Calculated properties

r²SCAN run on CuIr3La2Sb4 (No. 115) finished: Drude plasma frequency = 3.83 eV, square root of the mean-square Fermi velocity = 5.31 ×10⁵ m/s, ρλ = 18.8 ×10⁻¹⁶ Ω m², lowest plasma frequency ω_p = 2.31 eV, Drude plasma energy (maximum over directions) = 4.40 eV, ρ_0λ along the best axis = 14.5 ×10⁻¹⁶ Ω m²
r²SCAN run on NbBa2OS3 (No. 71) finished: Drude plasma frequency = 1.64 eV, square root of the mean-square Fermi velocity = 3.49 ×10⁵ m/s, ρλ = 71.8 ×10⁻¹⁶ Ω m², lowest plasma frequency ω_p = 0.21 eV, Drude plasma energy (maximum over directions) = 2.14 eV, ρ_0λ along the best axis = 37.5 ×10⁻¹⁶ Ω m²
r²SCAN run on Rh3YSiB (No. 187) finished: Drude plasma frequency = 4.69 eV, square root of the mean-square Fermi velocity = 6.38 ×10⁵ m/s, ρλ = 15.8 ×10⁻¹⁶ Ω m², lowest plasma frequency ω_p = 2.79 eV, Drude plasma energy (maximum over directions) = 7.11 eV, ρ_0λ along the best axis = 7.74 ×10⁻¹⁶ Ω m²
r²SCAN run on Cu3Ag (P21/m) finished: Drude plasma frequency = 8.02 eV, square root of the mean-square Fermi velocity = 10.5 ×10⁵ m/s, ρλ = 8.25 ×10⁻¹⁶ Ω m², lowest plasma frequency ω_p = 7.94 eV, Drude plasma energy (maximum over directions) = 8.10 eV, ρ_0λ along the best axis = 7.92 ×10⁻¹⁶ Ω m²
r²SCAN run on FeMoZr (No. 38) finished: Drude plasma frequency = 1.94 eV, square root of the mean-square Fermi velocity = 1.78 ×10⁵ m/s, ρλ = 25.5 ×10⁻¹⁶ Ω m², lowest plasma frequency ω_p = 1.46 eV, Drude plasma energy (maximum over directions) = 2.47 eV, ρ_0λ along the best axis = 16.0 ×10⁻¹⁶ Ω m²
r²SCAN+rVV10 run on La4P3S (No. 65) finished: Drude plasma frequency = 3.43 eV, square root of the mean-square Fermi velocity = 6.99 ×10⁵ m/s, ρλ = 29.4 ×10⁻¹⁶ Ω m², lowest plasma frequency ω_p = 3.40 eV, Drude plasma energy (maximum over directions) = 3.47 eV, ρ_0λ along the best axis = 28.9 ×10⁻¹⁶ Ω m²
r²SCAN run on Ba2Pd3Zn (Pmm2) finished: Drude plasma frequency = 3.74 eV, square root of the mean-square Fermi velocity = 5.91 ×10⁵ m/s, ρλ = 21.4 ×10⁻¹⁶ Ω m², lowest plasma frequency ω_p = 2.62 eV, Drude plasma energy (maximum over directions) = 4.22 eV, ρ_0λ along the best axis = 16.0 ×10⁻¹⁶ Ω m²
r²SCAN run on InPt4Sc2Si (No. 38) finished: Drude plasma frequency = 3.16 eV, square root of the mean-square Fermi velocity = 5.27 ×10⁵ m/s, ρλ = 28.3 ×10⁻¹⁶ Ω m², lowest plasma frequency ω_p = 2.09 eV, Drude plasma energy (maximum over directions) = 4.61 eV, ρ_0λ along the best axis = 14.1 ×10⁻¹⁶ Ω m²
r²SCAN run on Ti3Cu2Zn (P2/m) finished: Drude plasma frequency = 3.26 eV, square root of the mean-square Fermi velocity = 3.31 ×10⁵ m/s, ρλ = 16.9 ×10⁻¹⁶ Ω m², lowest plasma frequency ω_p = 2.41 eV, Drude plasma energy (maximum over directions) = 4.04 eV, ρ_0λ along the best axis = 12.5 ×10⁻¹⁶ Ω m²
r²SCAN run on CoMnZrHf (No. 216) finished: Drude plasma frequency = 3.59 eV, square root of the mean-square Fermi velocity = 4.52 ×10⁵ m/s, ρλ = 18.7 ×10⁻¹⁶ Ω m²
r²SCAN run on Pd3AuP8 (R-3) finished: Drude plasma frequency = 2.75 eV, square root of the mean-square Fermi velocity = 3.24 ×10⁵ m/s, ρλ = 23.3 ×10⁻¹⁶ Ω m², lowest plasma frequency ω_p = 2.65 eV, Drude plasma energy (maximum over directions) = 2.95 eV, ρ_0λ along the best axis = 20.3 ×10⁻¹⁶ Ω m²
r²SCAN run on TaTi3Ge2C2 (No. 156) finished: Drude plasma frequency = 4.82 eV, square root of the mean-square Fermi velocity = 5.58 ×10⁵ m/s, ρλ = 12.6 ×10⁻¹⁶ Ω m², lowest plasma frequency ω_p = 3.59 eV, Drude plasma energy (maximum over directions) = 5.33 eV, ρ_0λ along the best axis = 10.6 ×10⁻¹⁶ Ω m²
r²SCAN run on RuNbLa (No. 129) finished: Drude plasma frequency = 4.51 eV, square root of the mean-square Fermi velocity = 4.24 ×10⁵ m/s, ρλ = 10.7 ×10⁻¹⁶ Ω m², lowest plasma frequency ω_p = 4.34 eV, Drude plasma energy (maximum over directions) = 4.59 eV, ρ_0λ along the best axis = 10.5 ×10⁻¹⁶ Ω m²
r²SCAN run on CeLaGe4 (No. 119) finished: Drude plasma frequency = 3.73 eV, square root of the mean-square Fermi velocity = 5.44 ×10⁵ m/s, ρλ = 20.3 ×10⁻¹⁶ Ω m², lowest plasma frequency ω_p = 3.35 eV, Drude plasma energy (maximum over directions) = 4.39 eV, ρ_0λ along the best axis = 16.2 ×10⁻¹⁶ Ω m²
r²SCAN run on Ga5Zn3Ca2 (No. 115) finished: Drude plasma frequency = 5.34 eV, square root of the mean-square Fermi velocity = 8.23 ×10⁵ m/s, ρλ = 15.2 ×10⁻¹⁶ Ω m², lowest plasma frequency ω_p = 3.78 eV, Drude plasma energy (maximum over directions) = 5.97 eV, ρ_0λ along the best axis = 12.7 ×10⁻¹⁶ Ω m²
r²SCAN run on AlTiGe (No. 63) finished: Drude plasma frequency = 4.33 eV, square root of the mean-square Fermi velocity = 5.41 ×10⁵ m/s, ρλ = 15.3 ×10⁻¹⁶ Ω m², lowest plasma frequency ω_p = 3.51 eV, Drude plasma energy (maximum over directions) = 5.19 eV, ρ_0λ along the best axis = 10.5 ×10⁻¹⁶ Ω m²
r²SCAN run on ScMg5Pt6 (Cmmm) finished: Drude plasma frequency = 5.89 eV, square root of the mean-square Fermi velocity = 9.73 ×10⁵ m/s, ρλ = 14.2 ×10⁻¹⁶ Ω m², lowest plasma frequency ω_p = 4.80 eV, Drude plasma energy (maximum over directions) = 7.28 eV, ρ_0λ along the best axis = 9.35 ×10⁻¹⁶ Ω m²
r²SCAN+U+rVV10 run on Fe2AgI6Cl2 (No. 147) finished: Drude plasma frequency = 0.81 eV, square root of the mean-square Fermi velocity = 1.57 ×10⁵ m/s, ρλ = 134 ×10⁻¹⁶ Ω m², lowest plasma frequency ω_p = 0.45 eV, Drude plasma energy (maximum over directions) = 0.94 eV, ρ_0λ along the best axis = 104 ×10⁻¹⁶ Ω m²
r²SCAN run on Pd3RhBa2Ge4 (No. 115) finished: Drude plasma frequency = 4.36 eV, square root of the mean-square Fermi velocity = 5.16 ×10⁵ m/s, ρλ = 14.3 ×10⁻¹⁶ Ω m², lowest plasma frequency ω_p = 2.56 eV, Drude plasma energy (maximum over directions) = 5.02 eV, ρ_0λ along the best axis = 10.6 ×10⁻¹⁶ Ω m²
r²SCAN run on Au6Pd2Nb (No. 12) finished: Drude plasma frequency = 3.63 eV, square root of the mean-square Fermi velocity = 3.69 ×10⁵ m/s, ρλ = 15.5 ×10⁻¹⁶ Ω m², lowest plasma frequency ω_p = 3.20 eV, Drude plasma energy (maximum over directions) = 3.93 eV, ρ_0λ along the best axis = 12.6 ×10⁻¹⁶ Ω m²
r²SCAN run on AgRhSc4 (No. 216) finished: Drude plasma frequency = 1.03 eV, square root of the mean-square Fermi velocity = 1.03 ×10⁵ m/s, ρλ = 54.8 ×10⁻¹⁶ Ω m²
r²SCAN run on Ru2CoScC (No. 123) finished: Drude plasma frequency = 2.98 eV, square root of the mean-square Fermi velocity = 3.21 ×10⁵ m/s, ρλ = 19.5 ×10⁻¹⁶ Ω m², lowest plasma frequency ω_p = 2.79 eV, Drude plasma energy (maximum over directions) = 3.08 eV, ρ_0λ along the best axis = 18.7 ×10⁻¹⁶ Ω m²
r²SCAN run on Zn5Pd2Y4 (No. 10) finished: Drude plasma frequency = 3.68 eV, square root of the mean-square Fermi velocity = 4.37 ×10⁵ m/s, ρλ = 17.2 ×10⁻¹⁶ Ω m², lowest plasma frequency ω_p = 3.08 eV, Drude plasma energy (maximum over directions) = 4.40 eV, ρ_0λ along the best axis = 12.8 ×10⁻¹⁶ Ω m²
r²SCAN run on Pt5PdAs (No. 123) finished: Drude plasma frequency = 5.66 eV, square root of the mean-square Fermi velocity = 5.06 ×10⁵ m/s, ρλ = 8.82 ×10⁻¹⁶ Ω m², lowest plasma frequency ω_p = 5.51 eV, Drude plasma energy (maximum over directions) = 5.73 eV, ρ_0λ along the best axis = 8.70 ×10⁻¹⁶ Ω m²
r²SCAN run on PtZnSr2O6 (No. 12) finished: Drude plasma frequency = 1.50 eV, square root of the mean-square Fermi velocity = 1.76 ×10⁵ m/s, ρλ = 42.7 ×10⁻¹⁶ Ω m², lowest plasma frequency ω_p = 1.32 eV, Drude plasma energy (maximum over directions) = 1.70 eV, ρ_0λ along the best axis = 35.1 ×10⁻¹⁶ Ω m²
r²SCAN+U run on Sr2NiReO6 (I4/m) finished: Drude plasma frequency = 1.36 eV, square root of the mean-square Fermi velocity = 1.44 ×10⁵ m/s, ρλ = 42.0 ×10⁻¹⁶ Ω m², lowest plasma frequency ω_p = 1.24 eV, Drude plasma energy (maximum over directions) = 1.58 eV, ρ_0λ along the best axis = 29.8 ×10⁻¹⁶ Ω m²
r²SCAN run on AgCoHf4 (No. 123) finished: Drude plasma frequency = 3.17 eV, square root of the mean-square Fermi velocity = 3.70 ×10⁵ m/s, ρλ = 20.9 ×10⁻¹⁶ Ω m², lowest plasma frequency ω_p = 1.58 eV, Drude plasma energy (maximum over directions) = 3.72 eV, ρ_0λ along the best axis = 14.9 ×10⁻¹⁶ Ω m²
r²SCAN run on TaFeB3 (Cmcm) finished: Drude plasma frequency = 3.27 eV, square root of the mean-square Fermi velocity = 3.49 ×10⁵ m/s, ρλ = 17.3 ×10⁻¹⁶ Ω m², lowest plasma frequency ω_p = 2.76 eV, Drude plasma energy (maximum over directions) = 4.05 eV, ρ_0λ along the best axis = 11.8 ×10⁻¹⁶ Ω m²
r²SCAN+rVV10 run on PtNiTe2 (No. 160) finished: Drude plasma frequency = 5.66 eV, square root of the mean-square Fermi velocity = 7.43 ×10⁵ m/s, ρλ = 11.6 ×10⁻¹⁶ Ω m², lowest plasma frequency ω_p = 4.47 eV, Drude plasma energy (maximum over directions) = 6.17 eV, ρ_0λ along the best axis = 9.79 ×10⁻¹⁶ Ω m²
r²SCAN run on Rh5BaP3 (No. 63) finished: Drude plasma frequency = 1.97 eV, square root of the mean-square Fermi velocity = 2.68 ×10⁵ m/s, ρλ = 36.4 ×10⁻¹⁶ Ω m², lowest plasma frequency ω_p = 1.80 eV, Drude plasma energy (maximum over directions) = 2.16 eV, ρ_0λ along the best axis = 31.5 ×10⁻¹⁶ Ω m²
r²SCAN run on TiCrSi (Pnma) finished: Drude plasma frequency = 2.60 eV, square root of the mean-square Fermi velocity = 2.51 ×10⁵ m/s, ρλ = 20.8 ×10⁻¹⁶ Ω m², lowest plasma frequency ω_p = 1.02 eV, Drude plasma energy (maximum over directions) = 4.19 eV, ρ_0λ along the best axis = 8.64 ×10⁻¹⁶ Ω m²
r²SCAN run on NiCo6P4 (No. 187) finished: Drude plasma frequency = 1.94 eV, square root of the mean-square Fermi velocity = 1.98 ×10⁵ m/s, ρλ = 29.1 ×10⁻¹⁶ Ω m², lowest plasma frequency ω_p = 1.79 eV, Drude plasma energy (maximum over directions) = 2.20 eV, ρ_0λ along the best axis = 22.5 ×10⁻¹⁶ Ω m²